Simulation summary

α-Al₂O₃ (0001) surface after substituting 2 Cl for O at 2.9 per square nanometre, starting from the bare surface, recoil ejection of AlCl from the surface, kick along the outward normal to the group fragment of 1 Al and 1 Cl as a whole with ligands that it shared with its neighbours, which has 3 Al-O and 1 Cl-Al bonds to the surface and whose Al lies 2.31 Å below the highest atom, 1.37 nm² cell at 0 K, one trajectory after a recoil of 22.56 eV
functional: r²SCAN molecular dynamics
kinetic energy of the fragment of 1 Al and 1 Cl along the normal (at 60.58 fs): 6.22 eV
kinetic energy of the fragment of 1 Al and 1 Cl along the normal (at 72.69 fs): 5.96 eV
kinetic energy of the fragment of 1 Al and 1 Cl along the normal (at 85.25 fs): 5.76 eV
kinetic energy of the fragment of 1 Al and 1 Cl along the normal (at 96.45 fs): 5.62 eV